Computed values

With B3LYP-D4/C-PCM, we obtain for the third intermediate in the aqueous oxidation of the In-P bond of In(OH)2(H2O)-PH2 (a cluster model of InP) by H2O2 (1 further explicit water, etchant at 1 mol/L, multistep oxidation; at this point: with the bond whole and a new group other than water on the metal after the oxidant has split) an internuclear distance of the scissile In–P bond to the leaving group of 2.604 Å.
With r²SCAN, we obtain for an O atom (bonded to 1 Ga and 2 Zn; to 2 Ga and 2 Zn without the defect; 3.39 Å from the defect) at interstitial H (charge +1; as a hydroxyl; nearest metals Ga at 2.3 Å, Zn at 2.4 Å, Zn at 2.5 Å, Ga at 2.7 Å and Ga at 2.8 Å) in a-Ga-Zn-O (cation ratio Ga:Zn = 1:1) (remark: not checked against measurements; a learned potential made the glass; without the cell's charged background, about 0.2 eV higher per unit of positive charge; with the core hole its sign may differ) an initial-state contribution to the O 1s binding energy shift from the average over O atoms in the defect-free film of 0.33 eV and a change in the atom's initial-state O 1s binding energy on introducing the defect of 0.17 eV.
Calculations on [WCl5(H2O)]⁻ in aqueous solution (oct., spin mult. 3) with B3LYP-D4/C-PCM with no outer waters (remark: a species may have a lower form) yield a shortest bonded W–Cl distance of 2.391 Å, a longest W–Cl bond of 2.401 Å and a distance between tungsten and the coordinated water oxygen of 2.222 Å.
Calculations on ZrO2:Ce (Pca2₁, Ce on 6.25% of cation sites) (ε = +2% (biaxial), (001) film, Zr30Ce2O64 SQS supercell, uniform P reversal, spacer and polar layers trading places) with HSE06 on r2SCAN+rVV10 geometries (remark: the band's highest image may be no saddle) yield a theoretical energy gap (at the transition state) of 4.08 eV.